Computed values

formula & symmetry & case & theory & remark & net magnetic moment μ [Bohr magnetons per atom] \\
\hline
RuGe₃O₈ & Immm & on the lattice of RuIr3O8 & MS2 & - & 0.17 \\
Co₆MnTi & P4/mmm & - & GGA-PBEsol & - & 0.01 \\
Co₈MoNb₂Ta & P3m1 & at 10 GPa & rev-vdW-DF2 & doubtful & 0.00 \\
ZnCu₂MgO₄ & Pmm2 & - & HSE & doubtful & 0.00 \\
Ir₃Mn & I4/mmm & spins parallel & WC & - & 0.52 \\
NbMnGa & P63/mmc & - & LDA & - & 0.59 \\
VMn₃Ag₃S₈ & R3̄m & +1.5% biaxial strain in the (0001) plane & HSE & - & 0.87 \\
NiCl₃ & R3̄c & - & vdW-DF2 & - & 0.25 \\
ZnIrBe₂O₆ & R3̄ & - & GGA-PBEsol & - & 0.11 \\
RhNiCs₂S₄ & P2/c & - & HSE12 & - & 0.12 \\
Fe2ZnSi & P4/mmm & +4.5% uniaxial strain along [001], other dimensions held & TPSS & - & 0.50 \\
FeNaF₃ & Cmcm & -2% uniaxial strain along [010] & GGA-PBEsol & - & 0.80 \\
RuLa₂LiO₆ & C2/m & -3.6% biaxial strain in the (001) plane & optB88-vdW & - & 0.30 \\
FeMnYGe₂ & I4̄m2 & +1.5% biaxial strain in the (001) plane & HSE & - & 1.19 \\
Ni₅Ru & Amm2 & +3.6% biaxial strain in the (010) plane & LDA & - & 0.55 \\
TbCuC2 & Amm2 & - & r²SCAN & - & 1.50 \\